DFT results

When Ca2 Mg1 Pd1 Pt1 in Imm2, #44 is calculated with SevenNet-l3i5 (machine-learned potential), the bulk modulus B is 65 GPa.
We ran DFT-r2SCAN on In1 O3 Sc1 in R3c, #161 and found that its bulk modulus B is 182 GPa.
When SnSi5C6 in Cm is calculated with GFN1-xTB (tight binding), the bulk modulus B is 195 GPa.
When I1 Li4 N1 in R-3m, #166 is calculated with DFT-PBE, the bulk modulus B is 34 GPa.
When Cu3 Ni3 Sn2 in P-6m2, #187 is calculated with MACE-MPA-0 (machine-learned potential), the bulk modulus B is 129 GPa.
When Ge3 Si3 Sn2 in Cm, #8 is calculated with DFT-PBE, the bulk modulus B is 57 GPa.
When Ag1 Br4 Cu3 in P-43m, #215 is calculated with r2SCAN+D4, the bulk modulus B is 47 GPa.
When HfZr3N4 in Pm-3m is calculated with PET-OMat-S (machine-learned potential), the bulk modulus B is 243 GPa.
When Ge1 N8 Si5 in Pm, #6 is calculated with PET-OMat-S+D3(BJ) (machine-learned potential), the bulk modulus B is 227 GPa.
We ran MACE-MPA-0 (machine-learned potential) on Co4Pt3Pd in Cmmm and found that its bulk modulus B is 215 GPa.
We ran EAM (force field) on Ag2 Fe3 Ni1 Pt6 in C2/m, #12 and found that its bulk modulus B is 224 GPa.
Experiment gives MgAg (Pm-3m) a bulk modulus of 66 GPa. When B2 MgAg in Pm-3m, #221 is calculated with PET-MAD-S 1.6 (machine-learned potential), the bulk modulus B is 65 GPa.
We ran DFT-PBE on Ag1 Al1 Rh1 Ru1 in F-43m, #216 and found that its bulk modulus B is 181 GPa.
We ran CHGNet 0.3.0 (machine-learned potential) on Mn2 O8 S1 Se1 in Amm2, #38 and found that its bulk modulus B is 41 GPa.
When Ag4 Gd3 Li1 in Im-3m, #229 is calculated with PET-OMat-S (machine-learned potential), the bulk modulus B is 52 GPa.
We ran MACE-MPA-0 (machine-learned potential) on Cd3 O4 Zn1 in Pm-3m, #221 and found that its bulk modulus B is 131 GPa.
We ran PET-MAD-S 1.6 (machine-learned potential) on Ge1 Si1 Sn2 in R3m, #160 and found that its bulk modulus B is 54 GPa.
When Cd1 S1 Se2 Zn2 in Cm, #8 is calculated with DFT (LDA), the bulk modulus B is 70 GPa.
When Al1 N3 Sc2 in I4/mmm, #139 is calculated with PET-OMat-S+D3(BJ) (machine-learned potential), the bulk modulus B is 216 GPa.
Experiment gives CuInTe2 (chalcopyrite, I-42d) a bulk modulus of 36 GPa. When CuInTe<sub>2</sub> (copper indium telluride) in P3m1, #156 is calculated with DFT-PBE, the bulk modulus B is 40 GPa.
When Ag2 O24 P6 Te1 Ti3 in R3, #146 is calculated with MACE-MPA-0 (machine-learned potential), the bulk modulus B is 81 GPa.
Experiment gives BiVO4 (C2/c) a bulk modulus of 150 GPa. When BiVO<sub>4</sub> (bismuth vanadate) in P4/nbm, #125 is calculated with PET-OMAD-S (machine-learned potential), the bulk modulus B is 128 GPa.
When Pt2Al3Ga in Pn-3m is calculated with MACE-MPA-0 (machine-learned potential), the bulk modulus B is 111 GPa.
When InAl4P5 in R3m is calculated with PET-OMAD-S+D3(BJ) (machine-learned potential), the bulk modulus B is 83 GPa.
We ran PET-MAD-S 1.6 (machine-learned potential) on Ge5 Si3 Sn4 in Cm, #8 and found that its bulk modulus B is 58 GPa.
When Bi3 Cl12 Y1 in Im-3m, #229 is calculated with DFT (LDA), the bulk modulus B is 39 GPa.
We ran DFT-PBE on Al3InSb4 in P-43m and found that its bulk modulus B is 46 GPa.
When Sc2In3Al2N7 in R3m is calculated with PET-OMAD-S+D3(BJ) (machine-learned potential), the bulk modulus B is 214 GPa.
When Al4SbAs3 in P-43m is calculated with PET-OMAD-S (machine-learned potential), the bulk modulus B is 62 GPa.
We ran GFN1-xTB (tight binding) on InGaN2 in Pmn21 and found that its bulk modulus B is 87 GPa.
When C3 Ge2 Si5 in Cm, #8 is calculated with PET-MAD-S 1.6 (machine-learned potential), the bulk modulus B is 140 GPa.
We ran SevenNet-l3i5 (machine-learned potential) on MgZnCl4 in Pc and found that its bulk modulus B is 5 GPa.